{"formula": "HN(CH3)2 adsorbed on Mo(110)", "xc": "detailed balance with unit sticking on rev-vdW-DF2", "remark": "this method missed its lab check on binding energies", "lg(k_des/s⁻¹) at T = 200 °C": 3.7, "lg(k_des/s⁻¹) at T = 300 °C": 6.0, "lg(k_des/s⁻¹) at T = 400 °C": 7.5}
{"formula": "B₂H₆ on amorphous Si₃N₄ (4.3 NH₂ and 4.3 NH per nm²)", "case": "coverage 0.86 per nm², reacted: 1 of its B on 1 N, rearranged, and in the adsorbate 1 B-H bond opened", "xc": "HSE06-D3//r2SCAN+rVV10", "remark": "not checked against measurements; one small patch, and a learned potential made the glass; the surface is metastable, as it has a lower form; other products may be lower", "energy change on reactive adsorption of the gas-phase molecule (negative if exothermic) [eV]": -1.09}
{"formula": "tetragonal (P42/nmc) phase of HfO₂ doped with Al on 6.25% of cation sites, with 1.56% of the O sites vacant for charge compensation", "case": "epitaxial constraint: polar phase (001), biaxial strain +1%, orientation of lowest energy for this phase, 1 SQS, Hf₃₀Al₂O₆₃", "xc": "r2SCAN", "remark": "not checked against measurements; the tetragonal cell is distorted, and is tetragonal only on average", "shortest cell edge in the pseudocubic setting [Å]": 5.036, "intermediate pseudocubic lattice parameter [Å]": 5.060, "longest pseudocubic lattice parameter [Å]": 5.296}
{"formula": "reaction CH₃CCl₃(g) + e⁻ → CCl₃CH₂⁻(g, weakly bound fragment complex) + H(g)", "case": "parent molecule: 1,1,1-trichloroethane", "xc": "CCSD(T)//ωB97X-D3(BJ)", "remark": "not checked against measurements", "0 K thermochemical threshold energy [eV]": 0.90}
{"formula": "amorphous In-Ga-Zn-O (In:Ga:Zn = 1:1:4)", "case": "Zn atom (bonded to 4 O; 3.53 Å from the defect) at an O vacancy holding one H (charge -1; as H on metal; the missing O was bonded to 4 Zn; nearest metals Zn at 1.9 Å, Zn at 2.1 Å, Zn at 2.1 Å, Zn at 2.8 Å and Zn at 3.0 Å)", "xc": "LAK on r2SCAN geometries", "remark": "such values missed their lab check; a learned potential made the glass; it may ionize in a larger cell; metals trap two of the electrons, and in HSE06 such forms are almost never as stable as charge +1", "⁶⁷Zn NQCC (C_Q) [MHz]": 27.2}
{"formula": "α-Al₂O₃", "case": "Al-site Ag, minimum-energy configuration at every charge state", "xc": "r2SCAN", "remark": "not checked against measurements", "minimum eigenvalue of the elastic dipole tensor P(q = -2), electron chemical potential at the VBM (positive for a defect that expands the host) [eV]": 8.2, "elastic dipole P_mid (intermediate eigenvalue, positive for outward expansion of the crystal), charge -2, EF = VBM [eV]": 32.7, "largest eigenvalue of the defect force-dipole tensor at charge -2, with the Fermi level at the valence band edge (positive when the defect expands the lattice) [eV]": 32.7}
{"formula": "polar orthorhombic ZrO₂ (space group Pca2_1) with 6.25% of the cations replaced by Ga and 6.25% by Ta", "case": "cell and ions relaxed to zero stress, single Zr₂₈Ga₂Ta₂O₆₄ SQS cell, single-domain state, 1 along the long axis, 3 along P measured from the fluorite phase", "xc": "LDA", "remark": "not checked against measurements", "stress-form piezoelectric constant (e33) [C/m²]": -1.91, "stress-form piezoelectric constant (e31) [C/m²]": -1.77, "stress-form piezoelectric constant (e32) [C/m²]": -1.96, "stress-form piezoelectric constant (e15) [C/m²]": -0.25, "stress-form piezoelectric constant (e24) [C/m²]": 0.91}
{"formula": "B-doped layered hexagonal Ga₀.₇₅Sc₀.₂₅N (12.5% of cation sites, layers held flat)", "case": "fully relaxed Ga₃₀Sc₁₂B₆N₄₈ supercell, one special quasi-random structure", "xc": "r2SCAN+rVV10", "remark": "not checked against measurements", "total energy difference with respect to the wurtzite phase [meV per formula unit]": 252.3}
{"formula": "proton bound to O at the 180° domain wall on (11-20) in R3c LiNbO3", "case": "for the Y wall, with a charge-+1 defect at (0.25, 0.625, 0.875) in rhombohedral coordinates of the non-polar parent and a wall defect density of 1 per 82 Å²", "xc": "HSE06 on r2SCAN+rVV10 geometries", "remark": "not checked against measurements; the defect changes its form as the wall passes; uncorrected for its images' field, which can attract the wall", "defect–domain-wall binding energy (positive = attractive) [eV]": 0.056, "magnitude of the defect energy difference between the two domains [eV]": 0.014}
{"formula": "SiClF₃* → SiClF₂* + F* on the Si-terminated NiSi₂(111) surface", "xc": "RPBE//rev-vdW-DF2", "remark": "not checked against measurements", "reaction energy at infinite separation of the adsorbed species [eV]": -0.49}
{"formula": "two H sitting in one O vacancy of amorphous In-Zn oxide having In:Zn = 5:1", "case": "site average", "xc": "HISS + transition-state theory with r2SCAN prefactors", "remark": "a learned potential made the glass; not checked against measurements", "common logarithm of the jump frequency in s⁻¹ for the lowest-barrier H migration step among metal cations, charge state 0, at 100 °C": 3.0, "common logarithm of the jump frequency in s⁻¹ for the lowest-barrier H migration step among metal cations, charge state 0, at 250 °C": 5.9, "common logarithm of the jump frequency in s⁻¹ for the lowest-barrier H migration step among metal cations, charge state 0, at 400 °C": 7.5}
{"formula": "manganese substituted for silicon at the (110) twin boundary in MnP-structured NiSi", "case": "one solute per 0.68 nm² of boundary area", "xc": "r2SCAN", "remark": "not checked against measurements; the fracture surfaces are metastable", "ΔW_sep per solute atom (Rice-Wang), solute at the most stable site of either fracture surface, negative for embrittlement [eV]": -0.17, "change in the Griffith work of interfacial separation due to the solute (most stable site on either fracture surface) [J/m2]": -0.04, "E(solute at its most stable site on either fracture surface) − E(solute substituted in bulk NiSi) [eV]": -0.88}
{"formula": "wurtzite ZnO", "case": "defect pair of Zn-site Cu and O-site F, charge +1, spin 1/2, about Cs symmetry, nucleus: Cu with 3 O at 1.87 to 1.90 Å, part of the defect and with the most spin", "xc": "HSE06", "spin density integrated over the atom's Voronoi cell [electrons]": 0.757, "site-projected net spin of s character (PAW sphere) [electrons]": 0.007, "p-orbital spin population in the atom's PAW sphere [electrons]": 0.010, "integrated d spin density inside the atomic PAW sphere [electrons]": 0.734}
{"formula": "alpha-ThSi2-type LaSi₂", "xc": "r2SCAN", "remark": "not checked against measurements", "a-axis ρ₀λ figure of merit in the constant-mean-free-path approximation [×10⁻¹⁶ Ω m²]": 13.9, "c-axis ρ₀λ figure of merit in the constant-mean-free-path approximation [×10⁻¹⁶ Ω m²]": 15.2, "(ρ₀λ)_avg, average over transport directions, constant mean free path [×10⁻¹⁶ Ω m²]": 14.3}
{"formula": "bare Ru(0001)", "case": "reaction Hf(OtBu)4 → Hf(OtBu)3* + OtBu* (Hf(OtBu)4 = tetrakis(tert-butoxo)hafnium) at a full inhibitor layer of acetylacetone (enol) (bound by Hacac → C5H7O2* + ½ H2; 2.5 per nm²), less one molecule per cell,, 1.57 nm² cell, gas at 10 Pa", "xc": "transition-state theory on rev-vdW-DF2//r2SCAN+rVV10", "remark": "not checked against measurements; from a constrained structure, not a true saddle; with estimated vibrations", "log10 of the first-order rate constant for reaction of the adsorbed species, in s⁻¹, at 250 °C": -1.1}
{"formula": "hydrolytic cleavage of the silicon–carbon bond in Si(OH)₃-C(SiH₃)₃ (a molecular model for SiC or SiCO) by liquid water", "case": "extra explicit H2O: 3, medium: pure water, mechanism: direct with no adduct", "xc": "B3LYP-D4/C-PCM", "remark": "this method missed its lab check", "ΔG(lower → upper point) at T = 25 °C using the barrier-determining pair from ωB97M-V [kJ mol⁻¹]": 132.0}